HSE06-D3(BJ)//r²SCAN+rVV10 run on amorphous InGaZnO4 with 6.9 OH per nm², reaction O-H* + Ru(EtCp)2 → O-Ru(EtCp)* + EtCpH (Ru(EtCp)2 = bis(ethylcyclopentadienyl)ruthenium) at a full inhibitor layer of aniline (bound by aniline + OH* → C6H6N* + H2O; 4.3 per nm²), less one molecule per cell,, 1.16 nm² cell (remark: not checked against measurements; a spectator ligand has slipped on or left its metal; crowded by its periodic images; from a constrained structure, not a true saddle; one patch of a glass that a learned potential made; the slab has a lower form) finished: activation barrier from the adsorbed state = 3.96 eV
transition-state theory on r²SCAN+rVV10 run on clean Cu(111) surface, reaction C12H28NSi* + H2 → SiMe2(nOct)(NMe2) + H* at a full inhibitor layer of (dimethylamino)dimethyl(octyl)silane (bound by SiMe2(nOct)(NMe2) → SiC12H28N* + ½ H2; 1.3 per nm²), surface cell area 1.48 nm², p = 10 Pa (remark: this method missed its lab check on layers' densities and losses; crowded by its periodic images) finished: lg(r_net / s⁻¹) per site, competing pathways excluded, T = 150 °C = -1.4, lg(r_net / s⁻¹) per site, competing pathways excluded, T = 250 °C = -0.5, lg(r_net / s⁻¹) per site, competing pathways excluded, T = 350 °C = 0.1, lg(r_net / s⁻¹) per site, competing pathways excluded, T = 450 °C = 0.5
r²SCAN+rVV10 run on distorted bare cubic TaN(100) surface, tetrakis(dimethylamido)hafnium adsorbed on a full inhibitor layer of bis(dimethylamino)dimethylsilane (bound by SiMe2(NMe2)2 → SiC4H12N* + C2H6N*; 1.3 per nm²), 1.54 nm² supercell (remark: not checked against measurements; its electronic state is in doubt; the ideal slab's distortion is peculiar to this cell) finished: adsorption energy for molecular (undissociated) adsorption, negative if favorable = -0.87 eV
transition-state theory on r²SCAN+rVV10 run on clean W(110) surface, WF6 adsorbed on a full inhibitor layer of bis(dimethylamino)dimethylsilane (bound by SiMe2(NMe2)2 → SiC4H12N* + C2H6N*; 1.3 per nm²), less one molecule per cell,, 1.48 nm² supercell (remark: not checked against measurements; with estimated vibrations) finished: molecular desorption activation energy from the local Arrhenius slope at 400 °C = 2.89 eV, log10 of the pre-exponential for desorption of the adsorbed molecule without reaction, in s⁻¹, at 400 °C = 17.7, log10 of the molecular desorption rate constant in s⁻¹ at 250 °C = -10.2, log10 of the molecular desorption rate constant in s⁻¹ at 400 °C = -4.0, log10 of the molecular desorption rate constant in s⁻¹ at 550 °C = 0.0
transition-state theory on rev-vdW-DF2//r²SCAN+rVV10 run on bare TiN(100), reaction Ru(tmm)(CO)3 → Ru(tmm)(CO)2* + CO* (Ru(tmm)(CO)3 = tricarbonyl(trimethylenemethane)ruthenium) at a full inhibitor layer of CF3C2H4SH (bound by CF3C2H4SH → C3H4SF3* + ½ H2; 5.6 per nm²), less one molecule per cell,, 1.78 nm² cell, gas at 10 Pa (remark: not checked against measurements; a structure isn't fully relaxed; from a constrained structure, not a true saddle; with estimated vibrations) finished: log10 of the probability of reaction per gas-surface collision at 250 °C = -34.5
transition-state theory on r²SCAN+rVV10 run on OH-terminated wurtzite ZnO(0001) with a bridging hydroxyl density of 5.6 nm⁻², reaction Ru(dmbd)(CO)3 → Ru(dmbd)(CO)2* + CO (Ru(dmbd)(CO)3 = tricarbonyl(2,3-dimethylbutadiene)ruthenium), surface cell area 1.08 nm², p = 10 Pa (remark: this method missed its lab check on sticking probabilities; a lower, reacted state exists; the polar slab has an unscreened field) finished: lg(r_net / s⁻¹) per site, competing pathways excluded, T = 150 °C = -8.2, lg(r_net / s⁻¹) per site, competing pathways excluded, T = 250 °C = -7.0, lg(r_net / s⁻¹) per site, competing pathways excluded, T = 350 °C = -6.2, lg(r_net / s⁻¹) per site, competing pathways excluded, T = 450 °C = -5.5
optB88-vdW//r²SCAN+rVV10 run on amorphous HfO₂ surface with an OH density of 6.7 nm⁻², full inhibitor layer of benzoic acid (bound by PhCOOH + OH* → C7H5O2* + H2O), inhibitor coverage 5.0 nm⁻² (molecules), 1.19 nm² cell (remark: r2SCAN+rVV10 missed its lab check on layers' densities and losses; one patch of a glass that a learned potential made) finished: average ΔE of reaction per molecule = -0.74 eV
optB88-vdW//r²SCAN+rVV10 run on bare Ru(0001), reaction [C8H17S]* + RuO4 → [C8H17S]ORuO3* at a full inhibitor layer of 1-octanethiol (bound by OctSH → C8H17S* + ½ H2; 5.7 per nm²), 1.57 nm² cell (remark: not checked against measurements; the top may be a constrained point on the way into the layer) finished: transition-state energy relative to the separated reactants = 0.44 eV
r²SCAN+rVV10 run on amorphous Si₃N₄ surface with 4.3 NH₂ nm⁻² and 4.3 NH nm⁻², reaction [C4H10O3Si]H* + MoCl5 → [C4H10O3Si]MoCl4* + HCl at a full inhibitor layer of butyltrihydroxysilane (bound by Si(nBu)(OH)3 + NH2* → SiC4H11O3* + NH3; 3.4 per nm²), 1.16 nm² supercell (remark: not checked against measurements; from a constrained structure, not a true saddle; its edge-sharing tetrahedra may be unusually reactive; its electronic state is in doubt; one patch of a glass that a learned potential made; the slab has a lower form) finished: activation barrier from the adsorbed state = 0.86 eV
optB88-vdW//r²SCAN+rVV10 run on hydroxylated monoclinic ZrO₂ (-111) surface with a bridging OH density of 4.5 nm⁻², tetrakis(dimethylamido)zirconium adsorbed on a full inhibitor layer of acetylacetone (enol) (bound by Hacac + OH* → C5H7O2* + H2O; 3.0 per nm²), less one molecule per cell,, 1.33 nm² supercell (remark: not checked against measurements; the reference layer relaxed to a lower form) finished: adsorption energy for molecular (undissociated) adsorption, negative if favorable = -1.32 eV
transition-state theory on optB88-vdW//r²SCAN+rVV10 (no better than guessing on published processes) run on Mo(110), with half a layer of O in threefold hollows (2×1) versus amorphous SiO2 with 4.1 OH per nm², initial uptake of bis(cyclopentadienyl)ruthenium with no inhibitor, precursor at 10 Pa (remark: r2SCAN+rVV10 missed its lab check on sticking probabilities; first steps on ideal surfaces, not a film's selectivity; one patch of a glass that a learned potential made; the limits are for a further step that takes 1 s or no time; the slab has a lower form; this approach missed its lab check on selectivity; uptake on O-covered Mo may be too high) finished: lower bound of log₁₀(r_A/r_B) with A = O-covered Mo and B = SiO₂ at 150 °C = 10.5, lower bound of log₁₀(r_A/r_B) with A = O-covered Mo and B = SiO₂ at 250 °C = 7.7, lower bound of log₁₀(r_A/r_B) with A = O-covered Mo and B = SiO₂ at 350 °C = 5.8, upper limit of log10 of the uptake rate on oxygen-covered molybdenum over that on SiO₂ at 150 °C = 12.2, upper limit of log10 of the uptake rate on oxygen-covered molybdenum over that on SiO₂ at 250 °C = 9.0, upper limit of log10 of the uptake rate on oxygen-covered molybdenum over that on SiO₂ at 350 °C = 6.9
r²SCAN+rVV10 run on Si(110) at 1 ML H coverage (one H on every top-layer Si), reaction GeCl4 → GeCl3* + Cl* (opening one of the surface's Si-Si bonds), 1.25 nm² supercell finished: length of the Ge-Si bond created by the reaction, measured in the product = 2.43 Å, length of the Cl-Si bond created by the reaction, measured in the product = 2.08 Å
transition-state theory on optB88-vdW//r²SCAN+rVV10 run on amorphous SiO₂ surface with an OH density of 4.1 nm⁻², reaction RuCpEt(CO)2 → Ru(C5H5)Et(CO)* + CO (RuCpEt(CO)2 = dicarbonyl(cyclopentadienyl)(ethyl)ruthenium) at a full inhibitor layer of acetic acid (bound by AcOH + OH* → C2H3O2* + H2O; 3.4 per nm²), surface cell area 1.45 nm², p = 10 Pa (remark: not checked against measurements; an unconfirmed saddle; one patch of a glass that a learned potential made; the slab has a lower form; with estimated vibrations) finished: Arrhenius E_a of the reaction from the adsorbed state at 250 °C = 2.21 eV, log10 of the forward rate constant from the adsorbed state (s⁻¹) at 250 °C = -8.2, log10 of the rate constant of the reverse reaction in s⁻¹ at 250 °C = 10.7, log10 of the probability of reaction per gas-surface collision at 250 °C = -18.2
r²SCAN+rVV10 run on native cobalt oxide, modelled as wurtzite CoO(0001) with 5.7 bridging OH/nm², tetrakis(dimethylamido)hafnium adsorbed on a full inhibitor layer of butylphosphonic acid (bound by BuPO3H2 → PC4H10O3* + H*; 2.8 per nm²), 1.40 nm² supercell (remark: not checked against measurements) finished: adsorption energy for molecular (undissociated) adsorption, negative if favorable = -0.98 eV
transition-state theory on optB88-vdW//r²SCAN+rVV10 run on Si0.5Ge0.5(100)-(2×1), with one H on each dimer atom, reaction PH2(tBu) → PH2* + tBu* (opening one of the surface's Si-Ge bonds; PH2(tBu) = (tert-butyl)phosphine), 1.22 nm² cell, gas at 10 Pa (remark: r2SCAN+rVV10 missed its lab check on sticking probabilities; a lower path may exist; one random arrangement of the alloy; with estimated vibrations) finished: lg(r_net / s⁻¹) per site, competing pathways excluded, T = 150 °C = -19.5, lg(r_net / s⁻¹) per site, competing pathways excluded, T = 250 °C = -15.8, lg(r_net / s⁻¹) per site, competing pathways excluded, T = 350 °C = -13.2, lg(r_net / s⁻¹) per site, competing pathways excluded, T = 450 °C = -11.6
r²SCAN+rVV10 run on 4H-SiC(0001), with one H on each top Si atom, reaction Si-H* + Hf(OtBu)4 → Si-Hf(OtBu)3* + tBuOH (Hf(OtBu)4 = tetrakis(tert-butoxo)hafnium), 1.56 nm² cell (remark: this method missed its lab check on barriers; from a constrained structure, not a true saddle; on the hexagonally stacked one of this polytype's two terraces) finished: activation barrier from the adsorbed state = 2.23 eV, transition-state energy relative to the separated reactants = 1.55 eV